DFT results

crystal	space group	case	functional	remark	result
tetragonal nickel gallium antimonide Ni5Ga2Sb	I4/mmm	-	r2SCAN	the magnetic order is undecided	maximum on-site magnetic moment 0.12 Bohr magnetons; volume magnetization μ0M 0.05 T; absolute value of the spin polarization at EF 1 %; lowest energy among non-FM spin configurations, referenced to FM 1 meV per magnetic atom
hexagonal potassium lithium sulfide KLiS	P6_3/mmc	(10-10) slab	r2SCAN	-	ionization energy 2.94 eV
trirutile NiSb2O6	-	-	r2SCAN	-	elongation of the equilibrium morphology 1.26; flatness of the equilibrium crystal habit 1; Wulff area fraction of the main facet family 30 %; area-averaged γ of the equilibrium crystal shape (ECS) 1.55 J/m2; ΔEf (5 nm particle) -1.383 eV/atom; equilibrium morphology sphericity 0.95
tetragonal InAgSiS4	I-4	-	r2SCAN	-	density 3.71 g/cc; energy above the convex hull of competing phases 2 meV per atom; cohesion energy 3.77 eV/atom
rock-salt ZnO	Fm-3m	interstitial O	the study of a defect (r2SCAN, against HSE06's band edges)	-	defect formation energy at mid-gap under the most favorable growth conditions 3.00 eV; energy to form the interstitial from its elemental reservoir at a mid-gap Fermi level 1.90 eV
monoclinic Fe-Co-Al compound FeCo6Al3	P2_1/m	(10-1) slab	r2SCAN	-	work function φ 4.34 eV
Ni3Mg2Si Laves phase	-	(02-21) slab, ISPIN = 1	r2SCAN	-	surface energy σ 1.93 J/m2
Ca2NI	P63/mmc	-	the study of doping limits (r2SCAN, against HSE06's band edges)	-	n-type doping limit below the conduction band minimum -0.18 eV; p-type pinning energy relative to the VBM 1.43 eV
monoclinic silver scandium tungsten oxide AgScW2O8	P2/c	-	an optimally tuned hybrid with spin-orbit coupling	-	calculated bandgap 3.74 eV
tetragonal ordered GaSb0.5P0.5	I-42d	(110) slab	r2SCAN	-	ionization energy 5.10 eV
triclinic silver gallium vanadium oxide AgGaV2O7	P-1	element: O, face: (1 0 0)	r2SCAN+U	-	surface oxygen vacancy formation energy 3.81 eV
hexagonal hafnium gallium carbide Hf3GaC2	P6_3/mmc	dilute limit of Mo doping	r2SCAN	-	solution energy of Mo 0.24 eV; Mo solution enthalpy at saturation 0.49 eV; change in supercell volume due to one Mo atom -6.4 Å³
monoclinic lithium chromium oxide Li2Cr2O7	C2/c	-	r2SCAN	-	density 2.68 g/cc; energy above the convex hull of competing phases -7 meV per atom; cohesion energy 4.71 eV/atom
rhombohedral Ce-Rh compound Ce3Rh4	R-3	(02-21) slab	r2SCAN	-	surface energy σ 1.25 J/m2
LiAlTe2	I-42d	-	HSEsol	-	calculated bandgap 2.96 eV
monoclinic lithium scandium bromide LiScBr4	P2/m	-	r2SCAN+rVV10	-	density 3.88 g/cc; energy above the convex hull of competing phases 12 meV per atom; cohesion energy 3.83 eV/atom
Cd4BeS5	I-4	-	r2SCAN	no self-trapped carrier was found	self-trapped hole (STH) binding energy 0.00 eV
tetragonal thallium magnesium tin selenide Tl2MgSnSe4	I-42m	-	a search for surface states (r2SCAN+rVV10)	may differ on a face or cut of like energy; a narrow gap among heavy atoms, without spin-orbit coupling	calculated band gap narrowing due to unoccupied surface states 0.00 eV; calculated extension of filled surface states into the gap from the valence band edge 0.00 eV; calculated total extent of surface states into the band gap 0.00 eV
monoclinic yttrium indium nitride YIn3N4	Cm	-	DD-RSH-CAM with spin-orbit coupling	-	calculated lowest direct band-to-band transition energy minus band gap in DD-RSH-CAM 0.04 eV
scheelite-type MoBaO4	-	(001) slab	r2SCAN+U+rVV10	-	surface energy σ 0.56 J/m2
monoclinic In2ZnGeN4	Pc	-	r2SCAN	-	incompressibility 160 GPa
Pr2SiN3	Cmce	(010) surface	r2SCAN	-	work function φ 3.19 eV
hexagonal Sc-Zn-In compound ScZnIn	P6_3mc	-	r2SCAN	-	G-modulus 56 GPa; Young modulus 135 GPa
AcSn5	Immm	-	r2SCAN	-	cell volume per atom 29.7 Å3/atom